Simulation summary

| formula | case | theory | result |
|---|---|---|---|
| ligand redistribution PtF6(g) + SiH2Cl2(g) → PtHF5(g) + SiHCl2F(g) | - | ωB97X-D3(BJ) | Si-F distance (new bond, second product) 1.59 Å; Mayer bond index for the Si-F bond formed in the second product 1.15; Hirshfeld (stockholder) charge on the second product's Si atom 0.43 e |
| the transition state of the gas-phase protolysis SiCl3F + HCl → SiCl4 + HF | singlet path | ωB97X-D3(BJ) | r(Si–F) for the bond being broken 1.81 Å; Si-F Mayer bond order (breaking bond) 0.73; r(H–Cl) for the bond being broken 1.45 Å; H-Cl Mayer bond order (breaking bond) 0.61; interatomic distance R(Si-Cl) of the incipient bond 2.36 Å; Mayer bond order of the forming Si-Cl bond 0.68 |